Calculated properties

With r²SCAN on r²SCAN+rVV10 geometries, we obtain for a free-standing (111) film of 6 cation layers cut from polar orthorhombic (Pca21) ZrO2 (polar axis c, 1×2 cell, with 2 × (OH⁻ added on the positive face and H⁺ added on the negative face), doped with 2 Y for Zr and 1 O vacancy per 92 Å² cell, dopants in the outermost cation layer at the polarization's negative face) (remark: the same calculation in r2SCAN+rVV10 missed its lab check; includes a lasting rearrangement of the host) a segregation energy from the film's middle (negative if favorable) of -1.111 eV per Y. Calculations on a freestanding (111)-oriented Hf₀.₅Zr₀.₅O₂ thin film 6 cation layers thick, cut from the ferroelectric orthorhombic Pca2_1 phase (P along c, Hf/Zr alternating planes, 1×2, +P face capped with 2 OH⁻ and −P face with 2 H⁺, 2×Y_Hf and 1×V_O per 91 Å² cell, dopants in the topmost cation layer at the H⁺-capped −P face) with LDA on r²SCAN+rVV10 geometries (remark: the same calculation in r2SCAN+rVV10 missed its lab check; includes a lasting rearrangement of the host) yield a segregation energy from the film's middle (negative if favorable) of -1.286 eV per Y.